HSE06 predicts that KGeIO6 [P312] has a theoretical energy band gap of 4.8 eV.

r²SCAN gives SrLi2GeS4 [I-42m] a lattice thermal conductivity along the most conductive direction at room temperature (BTE, r2SCAN) of 3.57 W m-1 K-1.

r2SCAN+rVV10 predicts that WNa5O4N [Cmc2_1] has an incompressibility of 67 GPa.

r2SCAN, with independent particles gives AlMoFe2 [Fm-3m] an imaginary refractive index k of the film at 193 nm of 1.86, a film n at 193 nm of 1.52 and a thickness for OD 3 at 193 nm of 59 nm.

r2SCAN+rVV10 predicts that a (1 3 1)-oriented surface of ZnGdSi3 [Cmmm] has a specific surface energy of 0.7 J m⁻².

r2SCAN+rVV10 predicts that a (0001)-oriented surface of ScTlSe2 [R-3m] has an IP of 4.0 eV.

Boltzmann equation in r2SCAN predicts that Na2GeSe3 [P2_1/c] has an off-diagonal share of the lattice thermal conductivity at room temperature from r2SCAN Boltzmann transport of 25.16 %, a κL anisotropy (max/min) at room temperature from the r²SCAN phonon BTE of 1.50, a lattice thermal conductivity along the least conductive direction at room temperature (BTE, r2SCAN) of 0.48 W m-1 K-1, a mean relative phonon linewidth at room temperature (BTE, r2SCAN) of 7.38 % and a directionally averaged lattice thermal conductivity κL at room temperature from the r2SCAN phonon BTE of 0.60 W m-1 K-1.

r2SCAN+rVV10 gives a (20-23)-oriented surface of PtSrAs [P6_3/mmc] a specific surface energy of 1.1 J m⁻².

r2SCAN+rVV10 gives Mg7Nd2 [R-3m] a mean atomic volume of 26 Å³/atom.

r²SCAN predicts that In3Nb13 [Fm-3] (spin-orbit: if heavy) has a lowest principal value of ρe-ph at room temperature from r2SCAN with any correction for spin-orbit interaction of 142.23 μΩ-cm, a ρ_max/ρ_min over directions (r2SCAN, SOC-corrected where applicable) of 1.00, a Ziman resistivity ρe-ph at T = 77 K (r²SCAN plus SOC correction, if any) of 24.37 μΩ-cm, a phonon-limited TCR at room temperature of 0.355 % per K, a τ_Drude (300 K, r2SCAN, SOC-corrected where applicable) of 3.7 fs and a bare plasma frequency from the r2SCAN functional, after any correction for spin-orbit effects of 3.04 eV.

r²SCAN gives a (0 2 1)-oriented surface of Er4LiGe4 [Pnma] a vacuum work function of 3.5 eV.

r2SCAN+U gives VCrO3 [R3c] (remark: without scattering by spins) an a-axis lattice thermal conductivity κ_lat at room temperature (r2SCAN+U, phonon BTE) of 28.06 W m-1 K-1, a r2SCAN+U phonon thermal conductivity in the b direction at room temperature from the Boltzmann transport equation of 28.06 W m-1 K-1, a c-axis lattice thermal conductivity at room temperature from the Boltzmann transport equation with r2SCAN+U of 30.86 W m-1 K-1, a lattice thermal conductivity along the most conductive direction at room temperature (BTE, r2SCAN+U) of 30.86 W m-1 K-1 and an average lattice thermal conductivity of the isotopically pure crystal at room temperature (BTE, r2SCAN+U) of 29.13 W m-1 K-1.